Computed values

compound; symmetry; case; observed; method; remark; result
corundum-type V₂O₃; -; substitutional Fe impurity at the vanadium site, 1 in 16; -; PBEsol; doubtful; "DOS near EF (about ±0.4 eV) 0.519 states/eV per atom; spin polarisation near the Fermi level 31.33 %; total magnetization of the cell 12.97 μB; largest single-site spin moment (m_max) 2.942 μB"
orthorhombic FeSn; #65; -; FeSn (P6/mmm): ordered moment = 1.55 μB (for Fe, 4.2 K); r2SCAN; -; "DOS near EF (about ±0.4 eV) 0.513 states/eV per atom; spin polarisation near the Fermi level -11.77 %; largest single-site spin moment (m_max) 2.417 μB"